First-principles data

hexagonal ScYO$_{3}$ (P6$_{3}$/mmc), +1.6% uniaxial strain along [1-100] by GW (G0W0 from PBEsol) -> calculated lowest direct bandgap 5.382 eV
TaTi3Si4 (Pmmm), -1% uniaxial strain along [001] by DFT (PBEsol) -> maximum first-shell bond length around silicon 2.891 Å, strain averaged over the two transverse directions 0.454 %
orthorhombic NbVO$_{4}$ (Cmmm) by DFT (PBE) -> mass per unit volume 5.158 g/cm^3, average distance from each atom to its closest neighbor 2.000 Å, unit-cell edge length a 6.624 Å, lattice parameter b 6.730 Å, cell length c 3.002 Å, avg. NN distance at the V site (6 neighbors) 2.001 Å
SrAl2TiO6 (R32) by SCAN (remark: doubtful: it includes the strain energy of another functional's geometry) -> formation energy -3.2 eV/atom